{"compound": "Sc2Zn2Sn", "space_group": "P4/mbm", "system": "neutral Sn vacancy, 30-atom cell", "method": "HSE06 hybrid DFT", "density of states within about 0.4 eV of the Fermi level [states/eV per atom]": 0.406}
{"compound": "Cu7Al3(100)", "space_group": "C2/m, no. 12", "system": "6.4 Å film", "method": "DFT-LDA", "remark": "doubtful", "density of states within about 0.2 eV of the Fermi level [states/eV per atom]": 0.430}
{"compound": "VNbO4", "space_group": "P2/c, no. 13", "system": "substitutional fluorine on the oxygen site (next to 2 Nb and 1 V), 1 in 16", "method": "HSE06 hybrid DFT", "theoretical widest gap near the Fermi level [eV]": 1.247, "theoretical gap between filled and empty levels [eV]": 1.247, "net spin moment of the cell [μB]": 9, "largest spin moment on one atom [μB]": 2.146}
{"compound": "ordered Mg0.5Zn0.25Cd0.25Te0.25Se0.75", "space_group": "Cm, no. 8", "method": "PET-OMat-S (machine-learned potential)", "volume [Å³/atom]": 28.5}
{"compound": "Cr4GeC2As", "space_group": "P-6m2, no. 187", "system": "substitutional phosphorus on the carbon site, 1 in 8", "method": "HSE06 hybrid DFT", "remark": "doubtful", "net spin moment of the cell [μB]": 44.17}
{"compound": "FeCo7", "space_group": "P-6m2, no. 187", "method": "EAM (force field)", "lowest optical phonon at the zone centre (negative if imaginary) [cm⁻¹]": 50.31}
{"compound": "ordered Mg0.25Zn0.75S0.75Te0.25", "space_group": "P3m1, no. 156", "system": "neutral tellurium antisite on the sulfur site (site 3 of 6), 48-atom cell, from the pure elements", "method": "HSE06 hybrid DFT", "remark": "doubtful: it includes the strain energy of another functional's geometry", "formation energy [eV]": 0.82}
{"compound": "Hf3Ru2Ir", "space_group": "P4/mmm, no. 123", "method": "OFR2", "density of states within about 0.2 eV of the Fermi level [states/eV per atom]": 0.494}
{"compound": "Mg2Zn3Al2", "system": "(010) surface slab, about 10 Å thick (on the ordered crystal's own axes)", "method": "HSE06 hybrid DFT", "density of states within about 0.2 eV of the Fermi level [states/eV per atom]": 0.366}
{"compound": "Zr6NO2", "space_group": "Pnnm", "method": "r2SCAN meta-GGA", "lattice constant a [Å]": 5.186, "lattice constant b [Å]": 5.665, "lattice constant c [Å]": 9.807}
{"compound": "K3NbO2S2", "space_group": "Fmm2", "method": "DSH", "theoretical band gap [eV]": 5.75}
{"compound": "TiTa2Ru4Al", "system": "(110) surface slab, about 9 Å thick, with Ga for the outermost Al", "method": "GGA-PBEsol", "density of states within about 0.2 eV of the Fermi level [states/eV per atom]": 0.553}
{"compound": "Y6CSe3S2", "space_group": "C2/m", "system": "(010) surface, 11.6 Å film", "method": "DFT-LDA", "remark": "doubtful: it includes the strain energy of another functional's geometry", "surface energy [J/m2]": 1.13}
{"compound": "FrTlCl3", "system": "(110) surface slab, about 8 Å thick", "method": "mBEEF", "electron affinity [eV]": 4.66}
{"compound": "Ta6Mo(001)", "space_group": "I4/mmm, no. 139", "system": "11.5 Å film", "method": "WC", "density of states within about 0.2 eV of the Fermi level [states/eV per atom]": 1.002}
{"compound": "Sc6IrTe2", "space_group": "P31m, no. 157", "system": "substitutional tin on the iridium site, 1 in 6", "method": "r2SCAN meta-GGA", "lattice constant a [Å]": 7.746, "lattice constant c [Å]": 3.868, "mean distance from the doped site to its 9 nearest neighbours [Å]": 2.923, "change in volume per atom [%]": 0.952}
{"compound": "ordered ZnS0.375Se0.5Te0.125", "space_group": "P3m1, no. 156", "method": "r²SCAN+D3(BJ)-ATM", "theoretical widest gap near the Fermi level [eV]": 0.861, "theoretical gap between filled and empty levels [eV]": 0.861}
{"compound": "Ca8Mg2Rh(001)", "space_group": "C2/m, no. 12", "system": "13.4 Å film", "method": "GGA-PBEsol", "density of states within about 0.2 eV of the Fermi level [states/eV per atom]": 0.983}
{"compound": "HfZr4C4", "space_group": "I4/m", "system": "(101) surface, 11.8 Å film", "method": "optPBE-vdW", "work function [eV]": 3.18}
{"compound": "In5Al2As7", "space_group": "P1, no. 1", "system": "neutral indium antisite on the arsenic site (site 6 of 7), 28-atom cell, from the pure elements", "method": "HSE06 hybrid DFT", "remark": "doubtful: it includes the strain energy of another functional's geometry", "formation energy [eV]": 2.93}
{"compound": "ZnGa2O4", "space_group": "Imma, no. 74", "system": "neutral gallium vacancy (4-fold site), 28-atom cell", "method": "r2SCAN meta-GGA", "net spin moment of the cell [μB]": 3, "largest spin moment on one atom [μB]": 0.564}
{"compound": "TaMoNiAl(110)", "space_group": "F-43m, no. 216", "system": "8.7 Å film", "method": "HSE06 hybrid DFT", "work function [eV]": 4.44}
{"compound": "HfZr2Fe2Co7", "space_group": "C2, no. 5", "method": "GGA-PBEsol", "volume [Å³/atom]": 12.7}
{"compound": "MgIrLi2", "space_group": "Fmmm", "method": "r²SCAN+rVV10", "density of states within about 0.4 eV of the Fermi level [states/eV per atom]": 0.414}